First-principles data

- the reaction CH3CH(CH3)OH* → CH3CH(CH3)O* + H* on Ru(0001) precovered with 2.0 CH2CHCHCH2 per nm², 1.02 nm² cell: RPBE//rev-vdW-DF2 (remark: any barrier to entering the layer is left out) E<sub>TS</sub> − E(gas-phase reactant) 0.98 eV
- reaction Ir(CH2CHCHCH2)(Cp)* → Ir(Cp)* + CH2CHCHCH2* on Ir(111) precovered with 5.6 NH per nm², A = 1.61 nm²: RPBE//rev-vdW-DF2 (remark: the layer has a lower arrangement that the search missed; counts from the reactant's rearranged layer; the top may be too high, as its layer is in a higher form than the reactant's; the search may have missed a lower arrangement of the layer; DFT didn't follow the whole path) E<sub>TS</sub> − E(gas-phase reactant) 3.06 eV
- the reaction CH3CH(CH3)OH* → CH3C(CH3)OH* + H* on Mo(110) precovered with 10.7 F per nm², 1.12 nm² cell: r2SCAN+rVV10//rev-vdW-DF2 (remark: the same calculation in rev-vdW-DF2 missed its lab check on clean surfaces' barriers; the layer has a lower arrangement that the search missed; the barrier may be too high, as the path starts above the reactants' lowest state; the barrier may be too low, as DFT didn't follow the whole path; any barrier to entering the layer is left out) E<sub>TS</sub> − E(gas-phase reactant) 0.08 eV
- step CH<sub>3</sub>CH(CH<sub>3</sub>)OH* → CH<sub>3</sub>CH(CH<sub>2</sub>)OH* + H* on hfac-precovered Rh(111) (1.3 hfac/nm²), 1.57 nm² cell, hfac: hexafluoroacetylacetonate: r2SCAN+rVV10//rev-vdW-DF2 (remark: the same calculation in rev-vdW-DF2 missed its lab check on clean surfaces' barriers; any barrier to entering the layer is left out; the slab's lower magnetic state isn't used) E<sub>TS</sub> − E(gas-phase reactant) -1.00 eV